Computed values

At the r2SCAN level, TaNbVW9 [Imm2] shows a mean separation ⟨d⟩ between tantalum and its 8 closest neighbors of 2.761 Å.

According to r2SCAN, Ta₅Fe [#12] has a mean separation ⟨d⟩ between tantalum and its 8 closest neighbors of 2.811 Å.

According to r2SCAN, WTa₆ [#12] has a mean separation ⟨d⟩ between tantalum and its 8 closest neighbors of 2.850 Å.

At the r2SCAN level, Ta4NbPt [Amm2] shows a mean separation ⟨d⟩ between tantalum and its 8 closest neighbors of 2.829 Å.

According to r2SCAN, ScTa5Nb3 [Imm2] has a mean separation ⟨d⟩ between tantalum and its 8 closest neighbors of 2.882 Å.

At the r2SCAN level, Ta2Nb3Fe [Cm] shows a mean separation ⟨d⟩ between tantalum and its 8 closest neighbors of 2.804 Å and a mean separation ⟨d⟩ between niobium and its 8 closest neighbors of 2.821 Å.

According to PBEsol, TaNb₅Se₂₄I₂ [#66] has a mean separation ⟨d⟩ between tantalum and its 8 closest neighbors of 2.644 Å.